Calculated properties

self-consistent phonons (a learned potential corrected by r2SCAN, on DFT's structure as the potential relaxed it when warm) predicts that orthorhombic CsGdF₄ [Pnma] (temperature: 800) has a SCPH lowest static phonon frequency of the superlattice at 800 K with an interatomic potential corrected to the r2SCAN level of 25 cm^-1, a static frequency of the softest cell-doubling mode at 800 K (SCPH, r2SCAN-corrected potential) of 31 cm^-1, a lowest static optical phonon frequency at Γ (SCPH, r²SCAN-corrected potential, 800 K) of 25 cm^-1, a degree of anharmonicity at 800 K with zero-point vibrations included (SCPH, ML potential corrected to r2SCAN) of 0.44, a volume at 800 K from SCPH with an r2SCAN-corrected machine-learned potential of 17.52 Å3/atom and a vibrational free energy at 800 K from SCPH with an r2SCAN-corrected potential of -231.5 meV per atom.